First-principles data

compound & space group & system & theory & band gap in PBEsol [eV] \\
\hline
BaBeSi & P63/mmc & compare: mixture & DFT (PBEsol) & 0.00 \\
tetragonal iridium silicide (Ir$_3$Si) & I4/mcm, No. 140 & compare: mixture & DFT (PBEsol) & 0.00 \\